Computed values

## cinnabar-type CdTe (space group P3121), Bi substituting for Cd, 1 in 12
hybrid DFT (HSE06) results
remark: doubtful: it includes the strain energy of another functional's geometry
substitution energy: 2.2 eV

## TiCoNi2 (space group P4/mmm), Al atom occupying a Co lattice site (AlCo), 1/8 substitution
DFT (r2SCAN) results
remark: doubtful
substitution energy: -0.3 eV

## RbFeSe2 (space group C2/c), P atom occupying a Se lattice site (PSe), 1/16 substitution
hybrid DFT (HSE06) results
substitution energy: 2.2 eV

## A15 V3Pt (space group Pm-3n), W substituting for V, 1 in 24
SG4 results
substitution energy: 0.7 eV

## zircon-type HfSiO4, Re atom occupying a Hf lattice site (ReHf), 1/8 substitution
hybrid DFT (HSE06) results
remark: doubtful: it includes the strain energy of another functional's geometry
substitution energy: 9.9 eV

## palmierite-type Ba3Nb2O8 (space group R-3m), Ir substituting for Nb, 1 in 4
optPBE-vdW results
substitution energy: 9.2 eV

## Ag2TcBr6, Mg atom occupying an Ag lattice site (MgAg) in a sheet, 1/8 substitution
MS-B86bl results
remark: doubtful: it includes the strain energy of another functional's geometry
substitution energy: -3.5 eV

## B11 TiAu (space group P4/nmm), W atom occupying an Au lattice site (WAu), 1/16 substitution
hybrid DFT (HSE06) results
remark: doubtful: it includes the strain energy of another functional's geometry
substitution energy: 2.5 eV

## layered perovskite Sr2RuO4 (space group I4/mmm), N substituting for O (next to 1 Ru), 1 in 20
DFT (r2SCAN) results
substitution energy: 4.2 eV

## KAsSe2 (space group Cc), I atom occupying a Se lattice site (ISe) (site 2 of 4), 1/16 substitution
PET-OMat-S (machine-learned potential) results
substitution energy: 0.4 eV

## TiNbCAs (space group P-6m2), Sb atom occupying an As lattice site (SbAs) (next to 6 Ti), 1/8 substitution
DFT (PBEsol) results
substitution energy: 1.2 eV

## Co2HfSi2 (space group I4/mmm), Fe atom occupying a Si lattice site (FeSi), 1/10 substitution
r²SCAN+rVV10 results
substitution energy: 2.9 eV

## Ga2AlAsSe3 (space group Cm), Ge substituting for Al, 1 in 6
r²SCAN+D3(BJ)-ATM results
remark: doubtful
substitution energy: 2.5 eV

## tetragonal Pt3Al (space group P4/mbm), Zr atom occupying an Al lattice site (ZrAl), 1/8 substitution
vdW-DF-cx results
remark: doubtful: it includes the strain energy of another functional's geometry
substitution energy: -1.2 eV

## Sr2Au5Al5 (space group Pmmm), Ag atom occupying an Au lattice site (AgAu) (next to 6 Al), 1/10 substitution
WC results
remark: doubtful: it includes the strain energy of another functional's geometry
substitution energy: 0.7 eV

## InS, Sn atom occupying an In lattice site (SnIn) in a sheet, 1/18 substitution
hybrid DFT (HSE06) results
remark: doubtful: it includes the strain energy of another functional's geometry
substitution energy: 1.7 eV